First-principles data

Compound	Case	Theory	Remark	Zinc-67 quadrupolar coupling C_Q [MHz]	EFG asymmetry parameter η
amorphous In-Ga-Zn oxide (In:Ga:Zn = 2:1:2)	Zn atom (bonded to 4 O at 1.91 to 2.04 Å), defect-free, quenched sample 5	r²SCAN	such values missed their lab check; a learned potential made the glass	16.1	0.65